We ran HSE06 ΔSCF on an N atom (bonded to 4 Ga at 1.87 to 2.02 Å; 3.2 Å from the defect's centre; 5.9 Å into the GaN from the interface at the N face (000-1) of GaN) at an N vacancy (charge +3; 6.0 Å into the GaN from the interface at the N face (000-1) of GaN) in a stack of Si<sub>3</sub>N<sub>4</sub> on polar GaN surfaces (remark: atoms' shifts narrowly missed their lab check; one small model of the interface) and found that its core-level N 1s binding-energy shift (relative to the same atom without the defect) is 1.34 eV. When a W<sub>Hf</sub>-V<sub>Zr</sub> pair in HZO in Pc (polar orthorhombic phase, Hf and Zr in alternate (001) planes, charge -3, spin 1/2, about C1 symmetry, nucleus: O with 1 W at 2.09 Å, 2 Zr at 2.14 to 2.38 Å and 1 Hf at 2.23 Å, 2.09 Å from the atom with the most spin) is calculated with DD-PBE0 on HSE06 geometries, the isotropic ¹⁷O hyperfine coupling a is 0.13 MHz, the axial ¹⁷O hyperfine coupling b (A∥ = a + 2b) is -5.07 MHz, the quadrupole coupling eQVzz/h of ¹⁷O is -1.69 MHz and the net spin on the atom (in its Voronoi cell) is 0.044 electrons. We ran DFT (PBEsol) on a vacancy of S next to interstitial H in 2H-MoS2 in P63/mmc (2H polytype, at the measured lattice, charge -1, C3v symmetry, local vibrational mode: the highest of 2) and found that its harmonic wavenumber is 1082 cm-1. We ran ωB97X-D3(BJ) on the product complex of the gas-phase protolysis Ni(CH2CHCH2)Cp + HN(CH3)2 → Ni(N(CH3)2)Cp + CH3CHCH2 (singlet state) and found that its H-C distance (bond that the reaction forms) is 1.10 Å and its H-C Mayer bond order (bond that the reaction forms) is 0.95. When a Si dangling bond (backed by two Si and one Ge, a model of the Pb1 centre) with B in place of the Si near the interface of SiO<sub>2</sub> on Si<sub>0.75</sub>Ge<sub>0.25</sub>(001) with the in-plane lattice parameter of the Si<sub>0.75</sub>Ge<sub>0.25</sub> fixed to that of Si (1.0 angstroms inside the Si<sub>0.75</sub>Ge<sub>0.25</sub> from interface 1) is calculated with HSE06 hybrid DFT (remark: one site in one model; one charge is only metastable; this method missed its lab check), the transition level above valence band of Si0.75Ge0.25 (0/-1) is 0.96 eV. We ran LAK on r2SCAN geometries on an O atom (bonded to 2 Ga and 2 Zn; 3.07 Å from the defect) at interstitial H (charge +1; as a hydroxyl; nearest metals Zn at 2.4 Å, Ga at 2.4 Å, Zn at 2.5 Å, Zn at 2.7 Å and Ga at 2.9 Å) in a-GaZnO (Ga:Zn = 1:2) (remark: such values missed their lab check; a learned potential made the glass) and found that its quadrupole coupling C_Q of ¹⁷O is 2.66 MHz. We ran rev-vdW-DF2 on an ordered monolayer of the aminosilane C16H34F3NSi (O-H* + R-SiMe2(NMe2) → O-SiMe2R* + HNMe2, R = 12,12,12-trifluorododecyl) on hydroxylated α-Al2O3(0001), with 15.3 bridging OH per nm² (2.56 molecules per nm², 2 per cell) (remark: this kind of calculation missed its lab check) and found that its monolayer thickness (from the uncoated surface's top atom to the molecules', not counting H) is 11.7 Å. We ran r2SCAN molecular dynamics on one impact of a neutral 50 eV Ar atom on bare germanium (100) with p(2×2) dimer buckling (polar angle 0°, aim offset 0.1 Å from the middle of the largest open gap between the top atoms, incoming line 1.88 Å from Ge (1.6 Å below top) and 0.26 Å from Ge (3.0 Å below top), 0 K substrate, depths below the host's highest atom, negative above it) (remark: one trajectory, not a mean) and found that its kinetic energy of the slab (at 28.4 fs) is 8.49 eV, its kinetic energy of the slab (at 58.1 fs) is 36.79 eV, its kinetic energy of the slab (at 84.4 fs) is 17.30 eV, its kinetic energy of the slab (at 122.5 fs) is 3.91 eV, its kinetic energy of the slab (at 147.9 fs) is 2.64 eV and its kinetic energy of the slab (at 188.5 fs) is 2.63 eV. When a random distribution of Cl on the Si sublattice of rhodium silicide in Pnma (c = 6.0/100 per lattice site, or 12% relative to Si sites only) is calculated with DFT (PBEsol) (remark: a cell changed shape, which a film might not allow), the shortest distance from Cl to the nearest Cl is 2.90 Å, the shortest distance from Cl to the nearest Si is 2.82 Å, the shortest distance from Cl to the nearest Rh is 2.34 Å, the shortest distance from Si to the nearest Si is 2.59 Å, the shortest distance from Si to the nearest Rh is 2.28 Å and the shortest distance from Rh to the nearest Rh is 2.71 Å. When TaIr in Pmma (single-crystalline, (110) top surface, in-plane current with I ⟂ [001], specularity parameter p = 0 at all surfaces) is calculated with PBEsol + a Boltzmann size-effect model (remark: not checked against measurements; its bulk resistivity comes from a calculation that missed its lab check; the lattice has imaginary phonons at 295 K in one or more functionals), the thin-film resistivity at 295 K (5 nm thick) is 53.5 μΩ cm, the thin-film resistivity at 295 K (10 nm thick) is 48.7 μΩ cm and the thin-film resistivity at 295 K (20 nm thick) is 46.4 μΩ cm. We ran HSE06 hybrid DFT on Bi on S's site in wurtzite CdS in P63mc (remark: a further charge may be stable; not checked against measurements) and found that its highest stable charge is 3 e and its lowest stable charge is -1 e. We ran optB86b-vdW on r2SCAN geometries on the Ni<sub>N</sub> defect in tantalum nitride in P-62m (remark: not checked against measurements; may not be converged with the cell's size) and found that its solution energy (against bulk Ni and N2) is 6.27 eV. When interstitial H at the core of the 90° Shockley partial dislocation with Si core atoms in silicon carbide in F-43m (Burgers vector 1/6⟨112⟩, line along ⟨110⟩, glide plane (111), core structure: glide set, with the double-period reconstruction, one defect per 12.3 Å of line) is calculated with r2SCAN meta-GGA, the distance from H to its nearest atom (in the bulk, charge +1) is 1.11 Å and the Löwdin charge of H (in the bulk, charge +1) is 0.27 e. When the reaction Si2H6(g) → SiH3* + SiH3* (dissociative adsorption) at the two atoms of one dimer (bare As and bare As) on clean β2(2×4) reconstruction of GaAs(001) (at a top dimer, A<sub>cell</sub> = 2.55 nm²) is calculated with r2SCAN+rVV10, the length of the new Si-As bond in the product (shorter of two) is 2.35 Å and the length of the new Si-As bond in the product (longer of two) is 2.38 Å. When the Mo(acac)3* → Mo(CH<sub>3</sub>C(O)CC(CH<sub>3</sub>)O)(acac)2* + H* step on molybdenum (110) bearing 9.1 adsorbed O atoms per nm² (1.75 nm² cell, acac: acetylacetonate) is calculated with harmonic transition-state theory on rev-vdW-DF2 (remark: this method missed its lab check on clean surfaces' barriers; the barrier may be too high, as the path starts above the reactants' lowest state; may be too fast, as any rise to the separated fragments isn't counted), the log10 of the forward rate constant in s⁻¹ (200 °C) is 4.3, the log10 of the forward rate constant in s⁻¹ (300 °C) is 5.9, the log10 of the forward rate constant in s⁻¹ (400 °C) is 7.0 and the log10 of the reaction probability per collision from the gas (300 °C, if the layer doesn't block it) is 0.0. When Au on Si's site next to interstitial vanadium (V, which isn't a vacancy) in diamond cubic Si in Fd-3m (in its lowest form at each charge) is calculated with HSE06 hybrid DFT (remark: the spin is unsure), the transition level above the valence band top at a hydrostatic volume change of -1.5% (0/-1) is 0.725 eV, the transition level above the valence band top at a hydrostatic volume change of +1.5% (0/-1) is 0.733 eV, the transition level above the valence band top at -2% biaxial strain in the (001) plane in the most favourable orientation (0/-1) is 0.693 eV, the transition level above the valence band top at +2% biaxial strain in the (001) plane in the most favourable orientation (0/-1) is 0.613 eV, the transition level above the valence band top at -1% strain under uniaxial stress along [110] in the most favourable orientation (0/-1) is 0.652 eV and the transition level above the valence band top at +1% strain under uniaxial stress along [110] in the most favourable orientation (0/-1) is 0.703 eV.